DFT results

With DFT (r2SCAN), we obtain for Ti3CdO (Pm-3m) a heat of formation of -1.2 eV atom⁻¹.